At the HISS+SOC level, PdPt3In4 [Im-3m] (+1.5% uniaxial strain along [110]) shows a volume per atom of 17.4 Å^3/atom.

According to rev-vdW-DF2, monoclinic CuP2MoSe6 [C2/c] has a volume per atom of 22.6 Å^3/atom.

According to r2SCAN+D4, monoclinic C10H4Sb2S2 [P2_1/c] has a volume per atom of 15.0 Å^3/atom.

At the AM05 level, tetragonal AlZn2Au4 [I4/mmm] (+0.8% (001) biaxial strain) (remark: doubtful: it relaxed to a cell whose proportions differ from the given one's by over 8%) shows a volume per atom of 16.6 Å^3/atom.

At the MS2 level, orthorhombic TiSnO3 [Amm2] shows a volume per atom of 12.4 Å^3/atom.

According to DFT (r2SCAN), orthorhombic W2NbGe2Si4 [Fmm2] has a volume per atom of 14.3 Å^3/atom.

At the hybrid DFT (HSE06) level, orthorhombic Al2Mg3Co6Si [Immm] shows a volume per atom of 11.6 Å^3/atom.

According to DFT (LDA), cubic GaRuMnNb [F-43m] (-3% (001) biaxial strain) has a volume per atom of 13.1 Å^3/atom.

According to hybrid DFT (HSE06), rhombohedral FeTl2BiO6 [R3] (remark: not the ground state) has a volume per atom of 13.6 Å^3/atom.

At the DFT (r2SCAN) level, cubic BaGeBr6 [Fm-3m] shows a volume per atom of 45.4 Å^3/atom.

According to DFT (r2SCAN), orthorhombic Ga3CuAgNi3 [Pmm2] (+0.75% (100) biaxial strain) has a volume per atom of 13.1 Å^3/atom.

At the DFT (r2SCAN) level, Cd3ZnSSe3 [P3m1] (+0.75% uniaxial strain along [1-100]) shows a volume per atom of 26.5 Å^3/atom.

At the DFT-PBEsol level, La2YNi9 [R-3m] shows a volume per atom of 14.3 Å^3/atom.

According to DFT (LDA), tetragonal PbAgCs2Br5Cl [I4mm] has a volume per atom of 32.5 Å^3/atom.

According to mBEEF, triclinic KSeO4 [P-1] has a volume per atom of 17.7 Å^3/atom.

At the DFT-PBEsol level, Ti3Ru2Ir [I4/mmm] (+2.4% biaxial strain in the (001) plane) shows a volume per atom of 14.6 Å^3/atom.

According to PBEsol+U, LaMnSbO6 [P312] has a volume per atom of 13.2 Å^3/atom.

According to DFT (r2SCAN), monoclinic CdPb4Te5 [C2/m] has a volume per atom of 33.5 Å^3/atom.

According to DFT (r2SCAN), YSc2Ga2N5 [R3m] has a volume per atom of 11.3 Å^3/atom.

At the hybrid DFT (HSE06) level, triclinic Cu2AgCo9 [P-1] (-1% (001) biaxial strain) shows a volume per atom of 12.4 Å^3/atom.

At the DFT (r2SCAN) level, monoclinic MgSrO4 [C2] (+0.5% (100) biaxial strain) shows a volume per atom of 12.3 Å^3/atom.

At the DFT-PBEsol level, monoclinic InHg2NaS4 [Cm] shows a volume per atom of 25.9 Å^3/atom.

At the PET-MAD-S 1.6 (machine-learned potential) level, tetragonal WTi2B2 [P4/mbm] shows a volume per atom of 11.5 Å^3/atom.

At the DFT-PBEsol level, cubic ZnFeSr2O6 [Fm-3m] (at 3 gigapascals) shows a volume per atom of 11.3 Å^3/atom.